## hydroxylated monoclinic HfO2(-111) surface (2.3 terminal OH/nm², 2.3 bridging OH/nm²), C atom (in C2H6GaO; bonded to 3 H and C) of the adsorbed product of the step O-GaEt2* + H2O → O-GaEt(OH)* + C2H6 (earlier: GaEt3 binds at O-H and loses Et as C2H6), coverage 0.76 per nm²
r2SCAN ΔSCF on r2SCAN+rVV10 geometries results
remark: not checked against measurements; the product may have lower forms
C 1s core-level shift with respect to C bound to 3 H and one C in gas-phase triethylgallium: -0.17 eV
initial-state part of the C 1s shift (relative to C bonded to 3 H and C in gaseous GaEt3): 0.61 eV
relaxation (final-state) contribution to the C 1s core-level shift relative to C bonded to 3 H and C in gaseous Ga(C2H5)3: -0.78 eV

## intermediate in the aqueous cleavage of the Si-Cl bond of Si(SiH3)3-Cl (a cluster model of silicon after a halogen's etch) by HF2⁻, 4 further explicit waters, etchant at 1 mol/L, associative path; at this point: adduct
ωB97M-V/SMD//B3LYP-D4 results
Si-Cl Wiberg bond order (bond to the leaving group): 0.26
central Si atomic charge (IAO): 0.47 e
leaving Cl atom charge (IAO): -0.70 e
new-bond Si–F Wiberg index: 0.46

## the reaction H2* → 2 H* on Al/Cu-terminated θ-CuAl2(101)
optB88-vdW//rev-vdW-DF2 results
remark: the same calculation in rev-vdW-DF2 missed its lab check; only an estimate, as no saddle converged
reaction barrier measured from the adsorbed reactant: 0.79 eV
transition-state level on the energy profile, with the gas-phase reactant as zero: 0.73 eV

## monoclinic ZrO2, nearest-neighbor Si(Zr)–Ga(Zr) pair, charge -1, C1 symmetry, local vibrational mode: the 3rd highest of 3
HSE06 at r2SCAN's lattice results
remark: its lab check passed, but had no case like this; may lie within the host's longitudinal optical band
harmonic vibrational frequency: 862 cm^-1

## wurtzite GaN, nearest-neighbor Zn(Ga)–Be(Ga) pair, net spin 0 μB at charge 0 and 1 μB at charge -1
HISS results
remark: one charge is never the lowest (negative U); a lower electronic state was found; one vibration describes it poorly; from an extrapolated curve; such values missed their lab check
mean number of phonons emitted (Huang–Rhys factor) on relaxing in charge state -1 from the charge 0 geometry: 74

## reaction Mo(CH2CHCH2)Cp(CO)2* → Mo(cyclo[CCHCHCHCH])(CH2CHCH2)(CO)2* + H* on Mo(321) precovered with 10.8 H per nm², 1.67 nm² cell
harmonic transition-state theory on r2SCAN+rVV10//rev-vdW-DF2 results
remark: the same calculation in rev-vdW-DF2 missed its lab check on clean surfaces' barriers; an adsorbate's ring lies on the surface, and has nearly left its metal; the barrier may be too high, as the path starts above the reactants' lowest state; the barrier may be too low, as DFT didn't follow the whole path; may be too fast, as any rise to the separated fragments isn't counted
log10 of the rate constant of the forward reaction in s⁻¹ at 200 °C: 3.6
log10 of the rate constant of the forward reaction in s⁻¹ at 300 °C: 5.5
log10 of the rate constant of the forward reaction in s⁻¹ at 400 °C: 6.9

## process Hf(NH3)F2(a) → Hf(NH2)(HF)F(a) at the Hf/N-terminated HfN(100) surface
harmonic transition-state theory on rev-vdW-DF2 results
remark: this method missed its lab check on barriers; the path's real top is probably higher; probably too high; only an estimate, as no saddle converged
log10 of the rate constant of the forward reaction in s⁻¹ at 200 °C: -12.6
log10 of the rate constant of the forward reaction in s⁻¹ at 300 °C: -7.9
log10 of the rate constant of the forward reaction in s⁻¹ at 400 °C: -4.6
log10 of the reverse rate coefficient in s⁻¹ at 300 °C: 4.8

## gaseous Sn(OH)(dmamp), name: (1-dimethylamino-2-methyl-2-propoxo)(hydroxo)tin
G0W0@ωB97X-D3(BJ)//ωB97X-D3(BJ) results
remark: not checked against measurements
binding energy of the occupied level numbered 14 from the HOMO, degenerate sets counted once: 14.8 eV
binding energy of the occupied level numbered 15 from the HOMO, degenerate sets counted once: 15.1 eV
binding energy of the occupied level numbered 16 from the HOMO, degenerate sets counted once: 15.5 eV
binding energy of the occupied level numbered 17 from the HOMO, degenerate sets counted once: 16.6 eV
binding energy of the occupied level numbered 18 from the HOMO, degenerate sets counted once: 17.3 eV
binding energy of the occupied level numbered 19 from the HOMO, degenerate sets counted once: 18.0 eV

## non-crystalline In-Zn oxide of metal composition In:Zn = 5:1, O atom (neighbours Zn at 1.86 Å (which has 4 O), In at 2.03 Å (5 O), In at 2.12 Å (5 O); 2.11 Å from the defect) at an O vacancy (charge +2; the missing O was bonded to 3 In; nearest metals In at 2.1 Å, In at 2.1 Å, In at 2.7 Å, Zn at 3.0 Å and In at 3.8 Å)
LAK on r2SCAN geometries results
remark: such values missed their lab check; a learned potential made the glass
¹⁷O quadrupole coupling C_Q (eQV_zz/h): 2.85 MHz
EFG asymmetry parameter η: 0.35

## amorphous SiO2 (OSiMe3: 2.1 nm⁻², OH: 2.1 nm⁻²), O atom (in C4H13HfO4; bonded to C and Hf; one of 3 alike) of reacted Hf(OMe)4 (turned into C4H13HfO4 (with H from the slab, on O)), coverage 0.69 per nm²
r2SCAN ΔSCF on r2SCAN+rVV10 geometries results
remark: its lab check passed, but had no case like this; one small patch, and a learned potential made the glass; the surface is metastable, as it has a lower form; other products may be lower
EB(O 1s) (adsorbate-free surface E_vac = 0, calibrated to one experimental line): 535.70 eV
XPS chemical shift of O 1s from the substrate component: -1.88 eV
initial-state contribution to the O 1s core-level shift relative to the substrate peak: -1.39 eV
final-state component of the O 1s CLS (referenced to the substrate line): -0.49 eV

## AlH3 on Al/Ru-terminated RuAl(110)
rev-vdW-DF2 results
ΔE_ZPE upon adsorption: 0.05 eV
total net Bader charge summed over the adsorbate atoms: 0.56 e
ΔΦ (after minus before adsorption) at one adsorbate per 1.01 nm²: 0.11 eV
highest harmonic wavenumber of the adsorbate: 1896 cm^-1

## amorphous Ga-Zn oxide (Ga:Zn = 1:2), O atom (bonded to 2 Ga and 2 Zn; 3.96 Å from the defect) at interstitial H (charge -1; as a hydroxyl; nearest metals Ga at 2.3 Å, Zn at 2.4 Å, Zn at 2.6 Å, Zn at 2.7 Å and Zn at 3.0 Å)
DFT-r2SCAN results
remark: not checked against measurements; a learned potential made the glass; metals trap two of the electrons, and in HSE06 such forms are almost never as stable as charge +1; includes a lasting rearrangement of the glass; without the cell's charged background, about 0.2 eV higher per unit of positive charge; with the core hole its sign may differ
initial-state O 1s binding energy relative to the average for oxygen in the defect-free film: 0.68 eV
defect-induced initial-state shift in the O 1s binding energy of the same atom: -0.14 eV

## Ti(N(CH3)2)3Cp adsorbed on Si-terminated C54-TiSi2(111) precovered with 2.8 (Cp) per nm², 1.82 nm² cell
RPBE//rev-vdW-DF2 results
remark: the same calculation in rev-vdW-DF2 missed its lab check on clean surfaces; it binds differently on the clean surface
change in adsorbate binding energy from the clean surface (positive = weakened, negative = strengthened): 0.03 eV

## 2×1-reconstructed (100) face of germanium with one hydrogen atom chemisorbed on every dimer atom, band of the symmetric N-C stretch of CH3 bonded to N (3 modes per cell) at the reacting site after the step Ge-H* + Hf(NMe2)4 → Ge-Hf(NMe2)3* + HNMe2, 1.3 nm² cell
r2SCAN+rVV10 results
remark: the product may have lower forms
⟨d⟩ of the stretching bonds: 1.450 Å
longitudinal interatomic force constant (Cartesian IFC) of the bond: 20.1 eV/Å²
contribution of the assigned motion to the band: 75 %

## non-crystalline Ga-Zn oxide of metal composition Ga:Zn = 2:1, Ga atom (bonded to 5 O; 2.49 Å from the defect) at interstitial H (charge -1; as H on metal; nearest metals Ga at 1.5 Å, Zn at 2.4 Å, Ga at 2.5 Å, Ga at 2.9 Å and Ga at 3.3 Å)
DFT-r2SCAN results
remark: such values missed their lab check; a learned potential made the glass; usually not the lowest form at this charge
⁷¹Ga quadrupole coupling C_Q (eQV_zz/h): 21.7 MHz
EFG asymmetry parameter η: 0.66

## non-crystalline In-Ga oxide of metal composition In:Ga = 2:1, In atom (bonded to 5 O at 2.06 to 2.24 Å) (the lower in coupling of 2 such), defect-free, quenched sample 4
DFT-r2SCAN results
remark: such values missed their lab check, which had only other elements; a learned potential made the glass
C_Q(¹¹⁵In): -195 MHz
EFG asymmetry parameter η: 0.40

## w-AlN, nearest-neighbor V(N)–Li(Al) pair, charge +1, atom: Li with 3 N at 1.92 to 1.95 Å, part of the defect
DFT-r2SCAN results
net Bader charge on Li in the ground state: 0.82 e

## Nb (Im-3m, cubic), Cr_Nb at the unstable stacking fault along the 1/2[1-11] slip path on (110)
PBEsol on r2SCAN geometries results
remark: not checked against measurements; this method finds another magnetic state
segregation energy at the site closest to the fault plane (negative = bound): 0.030 eV
segregation energy at the lowest-energy site near the fault (negative = bound): -0.028 eV

## gaseous Nb(NMe2)5, name: pentakis(dimethylamido)niobium
G0W0@ωB97X-D3(BJ)//ωB97X-D3(BJ) results
remark: not checked against measurements
binding energy of the occupied level numbered 19 from the HOMO, degenerate sets counted once: 19.4 eV
binding energy of the occupied level numbered 20 from the HOMO, degenerate sets counted once: 19.7 eV
binding energy of the occupied level numbered 21 from the HOMO, degenerate sets counted once: 22.3 eV
binding energy of the occupied level numbered 22 from the HOMO, degenerate sets counted once: 22.6 eV
binding energy of the occupied level numbered 23 from the HOMO, degenerate sets counted once: 26.6 eV
binding energy of the occupied level numbered 24 from the HOMO, degenerate sets counted once: 27.0 eV

## amorphous mixed oxide of indium, gallium and zinc in the atomic proportions 4:1:1, In atom (bonded to 6 O; 3.40 Å from the defect) at interstitial H (charge -1; as H on metal; nearest metals Ga at 1.6 Å, In at 2.0 Å, In at 3.1 Å, In at 3.3 Å and In at 3.4 Å)
LAK on r2SCAN geometries results
remark: such values missed their lab check, which had only other elements; a learned potential made the glass; usually not the lowest form at this charge; includes a lasting rearrangement of the glass
C_Q(¹¹⁵In): -336 MHz

## wurtzite ZnO(10-10), fluorinated, F coverage 11.9 nm⁻², etch step *ZnF + *O + HF(g) + H2O(g) → *ZnF-F + *O-H + H2O(g), where F is shared with Zn and Zn (HF splitting its H-F bond over ZnF and O, with H2O as the proton's relay), at a site with one Zn that starts bonded to O at 1.88, O at 1.93, O at 1.99 and F at 2.05 Å, 1.34 nm² cell
RPBE//r2SCAN+rVV10 results
remark: not checked against measurements; the surface is metastable, as it has a lower form
energy change on co-adsorbing the two unreacted molecules (negative means bound): -0.30 eV
E_rxn (non-interacting products minus non-interacting reactants): -0.11 eV
energy change on forming the adsorbed products from the separated reactants: -0.57 eV
energy required to desorb the volatile reaction product: 0.45 eV

## bixbyite In2O3 (Ia-3, cubic), nearest-neighbor Mg(In)–Hf(In) pair, charge 0, on the In site with 6 O at 2.13 to 2.23 Å and the In site with 6 O at 2.18 Å
DFT-r2SCAN results
remark: such values missed their lab check
oxygen 1s initial-state core-level shift (CLS) in binding energy with respect to the pristine crystal, for the one atom with the lower value among 2 inequivalent types 1.4 Å from the center of the defect: -0.30 eV
initial-state O 1s core-level shift (CLS, binding-energy scale) from pristine bulk for one atom in the shell 1.4 Å from the defect center, higher in value of the shell's 2 site classes: -0.17 eV
initial-state chemical shift of the oxygen 1s binding energy for one atom 2.6 Å from the centre of the defect, referenced to the perfect lattice: -0.41 eV
oxygen 1s initial-state core-level shift (CLS) in binding energy with respect to the pristine crystal, for the one atom with the lower value among 2 inequivalent types 2.8 Å from the center of the defect: -0.43 eV
initial-state ΔEB(O 1s) w.r.t. perfect crystal (avg. of 2 atoms at r = 2.8 Å from defect center, higher-valued of 2 site types at this r): 0.08 eV
initial-state chemical shift of the oxygen 1s binding energy for one atom 3.1 Å from the centre of the defect, referenced to the perfect lattice: 0.12 eV

## the reaction CN* → C* + N* on Al-terminated Ni2Al3(10-11)
RPBE//rev-vdW-DF2 results
reaction barrier measured from the adsorbed reactant: 1.64 eV

## W replacing Hf near the interface of amorphous HfO2 on a single WSe2 layer, 3.4 Å into the amorphous HfO2 from interface 1, at a site bonded to 6 O
HSE06+D3(BJ) results
remark: one site in one model; this method missed its lab check; includes rebonding
vertical charge transition level (+1 → 0, at the charge-+1 geometry) above the valence band edge of monolayer WSe2: 2.10 eV
ionic relaxation energy in charge state 0 after a vertical transition from charge state +1: 0.84 eV
vertical charge transition level (0 → +1, at the charge-0 geometry) above the valence band edge of monolayer WSe2: 0.24 eV
ionic relaxation energy in charge state +1 after a vertical transition from charge state 0: 1.02 eV
ΔQ (+1/0): 6.1 amu^½ Å